Simulation summary

CoCu2Al [C2/m], (010) surface, 8.1 Å film by GGA-PBEsol → magnetic moment 0.21 μB per atom
tetragonal V2MnRu3(101) surface [P4/mmm, No. 123], slab thickness = 11.3 Å by r²SCAN (remark: not the ground state) → magnetic moment 0.89 μB per atom
orthorhombic Eu2Co3RuSi4 [C222, No. 21] by GGA-PBEsol → magnetic moment 1.36 μB per atom
orthorhombic MnPt3Cu(010) surface [Cmcm, No. 63], slab thickness = 9.2 Å by r²SCAN+rVV10 (remark: not the ground state) → magnetic moment 0.89 μB per atom
orthorhombic Mn2Pt5Zn [Pbam, No. 55] by GGA-PBEsol → magnetic moment 1.06 μB per atom
monoclinic FePdMnNi [C2/m, No. 12] by HSE → magnetic moment 1.75 μB per atom
ScZrRuCo [P4mm], (110) surface, 6.7 Å film by GGA-PBEsol → magnetic moment 0.00 μB per atom
ScMn2Al5 [I4/mmm], (100) surface, 7.8 Å film by r²SCAN → magnetic moment 0.85 μB per atom
Ru2Ni3Cu2 [R-3m], (11-20) surface, 3.9 Å film by GGA-PBEsol → magnetic moment 0.24 μB per atom
beta-U2N3(10-11) surface, slab thickness = 8.3 Å by GGA-PBEsol → magnetic moment 0.59 μB per atom
MnFe3 [P63/mmc], (0001) surface, 3.9 Å film by TM → magnetic moment 3.14 μB per atom
tetragonal FeCoGa(100) surface [I4mm, No. 107], slab thickness = 4.3 Å by HSE12s → magnetic moment 1.69 μB per atom
alpha-PbCl2-type MnF2(001) surface, slab thickness = 6.9 Å by HSE (remark: not the ground state) → magnetic moment 1.67 μB per atom
cubic TiFe2Ga(110) surface [Fm-3m, No. 225], slab thickness = 4.1 Å by GGA-PBEsol (remark: doubtful) → magnetic moment 0.58 μB per atom
tetragonal CrAg8(001) surface [I4/mmm, No. 139], slab thickness = 4.1 Å by r²SCAN → magnetic moment 0.54 μB per atom
MoBiO4 [Pnc2] by r²SCAN → magnetic moment 0.17 μB per atom
Hg2CuTi-type Mn2CoGe(110) surface, slab thickness = 8.0 Å by DFT-LDA (remark: doubtful: the run may have ended in a false, metastable or unconverged electronic or spin state) → magnetic moment 1.12 μB per atom
rhombohedral CrNbCN [R3m, No. 160] by GGA-PBEsol → magnetic moment 0.45 μB per atom
hexagonal NdPtIn [P-62m, No. 189] by GGA-PBEsol → magnetic moment 1.15 μB per atom
monoclinic V2Pt3S3Se7 [Cm, No. 8], two-dimensional crystal, 1L nanosheet by GGA-PBEsol → magnetic moment 0.12 μB per atom
monoclinic wolframite-type CuWO4 [P2/c], (010) surface, 16.6 Å film by HSE (remark: not the ground state; doubtful: two programs disagree under PBEsol) → magnetic moment 0.17 μB per atom
tetragonal FePt4Zn(110) surface [P4/mmm, No. 123], slab thickness = 5.8 Å by r²SCAN → magnetic moment 0.71 μB per atom
CrZrCN [R3m], (11-20) surface, 9.4 Å film by r²SCAN (remark: not the ground state; doubtful: the cells may be in different spin or electronic states, so their differences needn't come from the stated change) → magnetic moment 0.13 μB per atom
UCoGe [Pnma], (010) surface, 6.5 Å film by BEEF-vdW → magnetic moment 0.46 μB per atom
Cs2OsCl5Br [I4mm], (100) surface, 3.6 Å film by GGA-PBEsol → magnetic moment 0.22 μB per atom
hexagonal ordered MnAs0.5Sb0.5 [P-6m2, No. 187] by HISS → magnetic moment 2.01 μB per atom
ZrTiSn [I4/mmm], (001) surface, 7.8 Å film by HSE → magnetic moment 0.68 μB per atom
Zn2PbMnO6 [R3] by HLE16 → magnetic moment 0.30 μB per atom
tetragonal CoPt3(110) surface [P4/mmm, No. 123], slab thickness = 3.8 Å by DFT-LDA → magnetic moment 0.72 μB per atom
heterogenite-3R (HCoO2), (11-20) slab, slab thickness = 11.4 Å by r²SCAN+rVV10 → magnetic moment 0.25 μB per atom
tetragonal Mo2VO6(001) surface [P42/mnm, No. 136], slab thickness = 4.2 Å by GGA-PBEsol → magnetic moment 0.06 μB per atom
orthorhombic Ca3CrN3(001) surface [Cmcm, No. 63], slab thickness = 12.5 Å by HSE (remark: doubtful) → magnetic moment 0.14 μB per atom